DFT results

ZrGeSb (space group P4/nmm), neutral Zr vacancy by GGA-PBEsol => change in net spin moment caused by a single vacancy 0.00 μ_B
molybdenum triboride (MoB3) (space group R-3m, rhombohedral), (10-14) surface by r²SCAN => workfunction 4.87 eV
YAlGeO5 (space group Pbam, orthorhombic) by r²SCAN => volume per atom 10.6 Å3/atom
inverse spinel magnesium indium oxide (space group Imma, orthorhombic), ion: Cu, by: interstitial, directions: 1 by a learned potential (on structures that it relaxed and DFT didn't) => MLIP migration barrier of interstitial Cu along the lowest-energy path 0.502 eV
La4As3S (space group Cmmm) by r²SCAN+rVV10 (remark: 100% if the elements aren't told apart) => relative area of the most exposed facet family in the Wulff construction 67 %
barium hexafluoroiridate(IV) (BaIrF6) (space group R-3, rhombohedral) by r²SCAN => bulk modulus B 43 GPa
Lu12Ta3TcO28 (space group C2, monoclinic) by r²SCAN (remark: the magnetic order is undecided) => net magnetic moment μ 0.05 Bohr magnetons per atom
Mn4Fe3Al (space group P4/mmm, tetragonal) by r²SCAN => volume per atom 13.0 Å3/atom
orthorhombic calcium bismuth tantalate, (011) surface by r²SCAN+rVV10 (remark: about 0.3 eV more on a face of like energy) => IE (semilocal DFT) 6.65 eV, semilocal EA 3.21 eV
LaAu4In2 (space group I4/mmm, tetragonal) by r²SCAN => volume per atom 21.2 Å3/atom
tetracalcium aluminoferrite (Ca2FeAlO5) (space group Ima2, orthorhombic) by r²SCAN+U => ΔEf -2.92 eV per atom; vs experiment: formation enthalpy -5070 kJ/mol for Ca4Al2Fe2O10 (298 K)
Zr32GeTe31 (space group Cm, monoclinic) by r²SCAN => ρ_calc 7.31 g/cm3, energy relative to competing phases 38 meV per atom, E_coh 5.00 eV per atom, DOS(EF) 0.33 per eV per atom